Computed values

crystal; case; method; remark; surface-ward force on the departing fragment at 253.3 fs [eV/Å]; surface-ward force on the departing fragment at 313.3 fs [eV/Å]; surface-ward force on the departing fragment at 368.52 fs [eV/Å]; surface-ward force on the departing fragment at 424.74 fs [eV/Å]; surface-ward force on the departing fragment at 499.67 fs [eV/Å]; surface-ward force on the departing fragment at 595.02 fs [eV/Å]
hydroxylated monoclinic HfO2(001), with 7.6 bridging OH per nm², then modified (OH replaced by Br: 3.8 per nm²); recoil ejection of HfBr from the surface, 11.91 eV recoil along the outward surface normal applied to HfBr as a unit, bridging ligands included, 5 Hf-O and 1 Br-Hf surface bonds, Hf 2.60 Å beneath the topmost atom, 1.06 nm² supercell, T = 0 K, single MD trajectory, fragment taken as the kicked atoms with any ligands carried along, less any that detached; r²SCAN molecular dynamics; may be off, as the trajectory didn't conserve energy well; -0.44; 0.54; -1.77; 2.08; 1.87; -1.85